DFT-HSE06 run on zinc-blende SiGe, Cr on the Si site (Cr_Si), an ordered alloy, charge -1, spin 3/2, about C3v symmetry, nucleus: Si with 4 Ge at 2.37 to 2.41 Å, 3.87 Å from the atom with the most spin, mean of 3 alike (remark: may be spin-contaminated; the isotropic part lacks core polarization) finished: ²⁹Si HFC A_xx (principal value of smallest magnitude) = -3.08 MHz, ²⁹Si hyperfine parameter A_2 (principal values ordered by magnitude) = -3.88 MHz, largest-magnitude principal value of the ²⁹Si hyperfine tensor = -4.15 MHz
DFT-HSE06 run on β-Si3N4 (P63/m), Tc on Si's site, charge +1, spin 1, about Cs symmetry, nucleus: Si with 4 N at 1.72 to 1.75 Å, 3.09 Å from the atom with the most spin, mean of 2 alike (remark: the isotropic part lacks core polarization) finished: ²⁹Si HFC A_xx (principal value of smallest magnitude) = -7.51 MHz, ²⁹Si hyperfine parameter A_2 (principal values ordered by magnitude) = -7.55 MHz, largest-magnitude principal value of the ²⁹Si hyperfine tensor = -10.1 MHz
DFT-HSE06 run on Si-I, substitutional Ga atom complexed with an interstitial Ni atom (Ga_Si–Ni_i), charge 0, spin 1/2, about Cs symmetry, nucleus: Si with 4 Si at 2.34 to 2.36 Å, 4.51 Å from the atom with the most spin, mean of 2 alike (remark: the isotropic part lacks core polarization) finished: ²⁹Si HFC A_xx (principal value of smallest magnitude) = -12.7 MHz, ²⁹Si hyperfine parameter A_2 (principal values ordered by magnitude) = -13.1 MHz, largest-magnitude principal value of the ²⁹Si hyperfine tensor = -22.2 MHz
DFT-HSE06 run on 4H-SiC, F on the C site complexed with vanadium on the Si site, 4H polytype, charge 0, spin 1, on the hexagonal site of Si and the quasi-cubic site of C, about Cs symmetry, nucleus: Si with 4 C at 1.86 to 1.89 Å, 3.05 Å from the atom with the most spin, mean of 2 alike (remark: the isotropic part lacks core polarization) finished: ²⁹Si HFC A_xx (principal value of smallest magnitude) = -4.13 MHz, ²⁹Si hyperfine parameter A_2 (principal values ordered by magnitude) = -4.52 MHz, largest-magnitude principal value of the ²⁹Si hyperfine tensor = -5.84 MHz